DFT results

Compound & Case & Theory & Remark & pre-reaction adsorption energy, negative when bound [eV] & E_rxn (product vs. separated reactants) [eV] \\
\hline
H-covered Si(001)-2×1 with unrebonded SB steps & reaction SiH2(g) + H* → SiH3* (insertion in a surface bond) at a surface Si atom at a step's edge, 4.73 nm² cell & rev-vdW-DF2//r2SCAN+rVV10 & not checked against measurements; a structure isn't fully relaxed & -1.09 & -2.58 \\